Simulation summary

[r2SCAN] interstitially incorporated N2 molecule in underdense amorphous InGaZnO4 (density 5.24 g cm⁻³), site: beside a void, form at q = 0: N2 molecule, metal bonds: none on either N, E_C − E_F = 0 eV, reference: N2(g) (remark: a learned potential made the glass; not checked against measurements; without dispersion; one site in one model): formation energy (charge 0) = -0.15 eV
[transition-state theory on optB88-vdW//r2SCAN+rVV10] methyl-functionalized amorphous SiO2 (model of SiOCH) with 2.8 Si-CH3/nm² and 1.4 OH/nm², reaction MoF6 → MoF5* + F* (opening one of the surface's Si-O bonds), 1.45 nm² supercell, gas pressure 10 Pa (remark: r2SCAN+rVV10 missed its lab check on sticking probabilities; one patch of a glass that a learned potential made; the slab may have a lower form; with estimated vibrations): log10 of the rate constant of the reaction from the adsorbed state in s⁻¹ (250 °C) = 0.6